## Hf$_{0.5}$Zr$_{0.5}$O$_2$ in the antipolar Pbca structure, dual-substituted on the cation sublattice with 6.25% Al and 6.25% Ta, clamped to the polar phase's (001) plane at 0% biaxial strain, in its own lowest orientation, one quasi-random Hf14Zr14Al2Ta2O64 cell
HSE06 on r2SCAN+rVV10 geometries results
remark: not checked against measurements
calculated E$_{gap}$ (counting any defect levels): 5.27 eV

## polar Pca2₁ phase of HfO$_2$ with 3.12 cat.% Y and 3.12 cat.% V, stress-free, one quasi-random Hf30YVO64 cell
HSE06 results
remark: not checked against measurements
calculated E$_{gap}$ (counting any defect levels): 3.39 eV

## antipolar orthorhombic (Pbca) Hf0.5Zr0.5O2 with La on 9.38% of the cation sites and P on 9.38% of the cation sites, stress-free, one quasi-random Hf13Zr13La3P3O64 cell
LDA results
remark: not checked against measurements
calculated E$_{gap}$ (counting any defect levels): 3.46 eV

## a (001) superlattice of perovskite BaTiO3 and BaSnO3, 1 and 1 cation planes in turn, stress-free, space group Amm2
HSE06 on r2SCAN+rVV10 geometries results
remark: not checked against measurements
calculated E$_{gap}$: 3.90 eV

## layered hexagonal (held flat) AlN with Y on 8.33% of the cation sites, clamped to the wurtzite phase's (0001) plane at -2% biaxial strain, one quasi-random Al44Y4N48 cell
HSE06 on r2SCAN+rVV10 geometries results
remark: this method missed its lab check
calculated E$_{gap}$ (counting any defect levels): 3.95 eV

## wurtzite GaN alloyed with Lu at 33.3% of the cation sites, (0001) film at +2% biaxial strain, one quasi-random Ga32Lu16N48 cell, uniform polarization reversal through the layered hexagonal structure
HSE06 on r2SCAN+rVV10 geometries results
calculated E$_{gap}$ (at the transition state): 2.47 eV

## ZrO$_2$ (Pca2₁), clamped to the polar phase's (011) plane at -2% biaxial strain, in its own lowest orientation
PBEsol results
remark: not checked against measurements
calculated E$_{gap}$: 3.92 eV

## rutile TiO2 with 1 Y for Ti and 1 Cl for O in 16 formula units, lowest arrangement found, stress-free, space group Cm
DD-PBE0 on r2SCAN+rVV10 geometries results
remark: not checked against measurements; the rutile cell can't hold a distortion that may lower it
calculated E$_{gap}$: 3.34 eV

## Hf$_{0.5}$Zr$_{0.5}$O$_2$ in the monoclinic P21/c phase, Sc substituting on 3.12% of cation sites and F on 1.56% of anion sites, stress-free, one quasi-random Zr16Hf15ScO63F cell
HSE06 on r2SCAN+rVV10 geometries results
remark: not checked against measurements
calculated E$_{gap}$ (counting any defect levels): 5.41 eV

## wurtzite GaN alloyed with In at 8.33% of the cation sites, (0001) film at +3% biaxial strain, one quasi-random Ga44In4N48 cell, uniform polarization reversal through the layered hexagonal structure
HSE06 on r2SCAN+rVV10 geometries results
calculated E$_{gap}$ (at the transition state): 2.61 eV

## perovskite BaTiO3 with 1 Zn for Ti and 1 O vacancy in 8 formula units, lowest arrangement found, stress-free, space group Cm
r2SCAN+rVV10 results
remark: not checked against measurements
calculated E$_{gap}$: 2.24 eV

## anatase TiO$_2$/HfO$_2$ (100) superlattice, 2 and 1 cation planes in turn, stress-free, space group Imma
HSE06 on r2SCAN+rVV10 geometries results
remark: not checked against measurements; functionals give different space groups
calculated E$_{gap}$: 3.92 eV

## non-polar orthorhombic (Pbcn) HfO2 with Ca on 6.25% of the cation sites and Ta on 12.5% of the cation sites, stress-free, one quasi-random Hf26Ta4Ca2O64 cell
HSE06 on r2SCAN+rVV10 geometries results
remark: not checked against measurements
calculated E$_{gap}$ (counting any defect levels): 5.44 eV

## Sn-doped polar orthorhombic HfO$_2$ (Pca2₁) with Sn on 6.25% of cation sites, clamped to the polar phase's (001) plane at -2% biaxial strain, in its own lowest orientation, one quasi-random Hf30Sn2O64 cell
r2SCAN+rVV10 results
remark: not checked against measurements
calculated E$_{gap}$ (counting any defect levels): 4.51 eV

## zb-GaN:Mg,Mo with Mg on 6.25% and Mo on 2.08% of cation sites, stress-free, one quasi-random Ga44Mg3MoN48 cell
LDA results
remark: the same calculation in HSE06 missed its lab check
calculated E$_{gap}$ (counting any defect levels): 1.27 eV

## zb-AlN:Mg,W with Mg on 12.5% and W on 4.17% of cation sites, stress-free, one quasi-random Al40Mg6W2N48 cell
HSE06 on r2SCAN+rVV10 geometries results
remark: this method missed its lab check
calculated E$_{gap}$ (counting any defect levels): 2.11 eV